Simulation summary

HSE06 ΔSCF on r2SCAN geometries run on low-density a-InGaZnO₄ model with ρ = 5.53 g·cm⁻³, In atom (with a share of the trapped electrons; neighbours O at 2.07, 2.19 and 2.23 Å; nearest metal In at 2.93 Å; 2.23 Å from the defect) at an O vacancy holding one H (charge -1; as H on metal; the missing O was bonded to 3 In and 1 Ga; nearest metals Ga at 2.0 Å, In at 2.2 Å, In at 2.3 Å, In at 2.7 Å and In at 3.0 Å) (remark: not checked against measurements; a learned potential made the glass; metals trap two of the electrons, and in HSE06 such forms are almost never as stable as charge +1; without the cell's charged background, about 0.2 eV higher per unit of positive charge) finished: In 3d core-level shift (CLS) from the mean In binding energy in the pristine film = 0.00 eV